Computed values

[r²SCAN] an extra In atom in amorphous Ta2O5, charge +3, mean over cells (remark: a learned potential made the glass): QTAIM charge of In at the start of migration = 2.03 e, total spin moment at the initial state (IS) of the hop = 0 Bohr magnetons, nearest-neighbour distance of In in the initial state of migration = 2.06 Å, initial-state strain energy of the glass matrix for migration = 3.54 eV
[HSE06-D3(BJ)//r²SCAN+rVV10 with a CCSD(T) cluster correction] Cl-covered Ge(001)-2×1, reaction SiH3(g) + Cl* → SiH3Cl(g) (abstraction by a radical) at a surface Ge atom, 2.56 nm² cell (remark: not checked against measurements): reaction energy with both reactants and products at infinite separation = -1.10 eV, reaction energy from separated reactants to adsorbed products, before desorption = -1.42 eV, desorption energy of the gaseous product = 0.32 eV
[rev-vdW-DF2//r²SCAN+rVV10] bare Ru(0001), inhibitor layer of butanoic acid (bound by nPrCOOH → C4H7O2* + ½ H2), 1.57 nm² cell (remark: r2SCAN+rVV10 missed its lab check on layers' densities and losses): saturation uptake per unit area, until sites run out or further molecules gain over 1.3 eV less than the first = 6.3 molecules per nm²
[PBE0-D3(BJ)] gaseous Si2Cl6: molecular dipole = 0.01 D, HOMO eigenvalue = -8.73 eV, calculated E_LUMO − E_HOMO = 7.58 eV, zero-point energy (ZPE) = 32.0 kJ/mol, standard entropy S° at 298 K = 446 J/(mol K), harmonic frequency of the mode with the highest IR intensity = 611 cm⁻¹
[r²SCAN] Al segregant at the Σ3 (111)[1-10] STGB in bcc Mo, solute on the Mo site 2.9 Å away from the interface plane, boundary area of 0.69 nm² per solute atom (remark: this method missed its lab check): energy change on moving the solute from a substitutional site in bulk Mo to the segregation site = 0.11 eV
[HSE06+rVV10 on r²SCAN+rVV10 geometries] Cr adatom on a free-standing 1H-WS2 monolayer containing a single top-layer S vacancy (remark: not checked against measurements; assumes that the spin changes freely): energy barrier for penetration through the sheet from above, measured from the landing site = 5.44 eV, through-sheet diffusion barrier from below, starting at the landing site = 4.17 eV
[DFT-LDA] wurtzite AlN alloyed with Er at 41.7% of the cation sites, zero stress, one Al28Er20N48 special quasirandom structure (SQS): static relative permittivity εr normal to c at constant strain = 10.56, low-frequency dielectric constant for E ∥ c, clamped cell = 13.72
[r²SCAN+rVV10//rev-vdW-DF2] surface decomposition of CH2NHC* to CH2NC* + H* on the Si termination of CoSi2(111) (remark: not checked against measurements): reaction energy relative to isolated adsorbed species, without coadsorbate interactions = 0.38 eV
[ωB97M-V//r²SCAN+rVV10] surface-fluorinated α-Al2O3(0001), 15.3 F nm⁻², ligand transfer F* + SiCl2(CH3)2 → Cl* + SiFCl(CH3)2, which hands Cl to a top Al atom (originally bonded to 3 O and 3 F), 1.37 nm² slab cell (remark: r2SCAN+rVV10 missed its lab check on barriers; a surface atom is also pulled from its site; the product has a lower form): effective activation energy Ea,eff (largest uphill climb from any state to a later one, desorption included) = 3.09 eV
[HSE] Ge dangling bond back-bonded to three Ge atoms near the Al2O3/Ge(001) interface, 0.7 Å into the Ge from interface 1, the upper (001) face of Ge against Al2O3, total charge +1, reaction: among the atoms of Ge-H + H in a bond of the channel, a step that breaks Ge-Ge, Ge-H, Ge-O and Ge-H and forms Ge-Ge, Ge-O and O-H (remark: one path at one site in one model; a more direct path may be much lower; an end point may not be fully relaxed; the start is hardly a minimum; more than one step, with one saddle converged; not checked against measurements): ΔE‡ (forward) = 0.03 eV
[GGA-PBEsol] perovskite BaTiO3, (001) film at -1% biaxial strain, space group Cm, pseudocubic axes a ≤ b, single domain at 0 K and fixed strain (remark: the same calculation in r2SCAN+rVV10 missed its lab check; functionals give different space groups; the cell is polar, so this may be a frozen ferroelectric's response): isotropic average of the static dielectric tensor = 107, static out-of-plane permittivity = 32.1, static dielectric constant along a = 143, static dielectric tensor component εbb = 145, static permittivity parallel to the c axis = 32.0
[HSE] N vacancy with added O near the interface of Al2O3 on GaN(0001), 1.5 Å into the GaN from its (0001) gallium-face interface with Al2O3 (interface 1) (remark: one site in one model; this method missed its lab check): isotropic 69Ga hyperfine parameter at the most spin-polarized atom in charge state 0 = 2031.1 MHz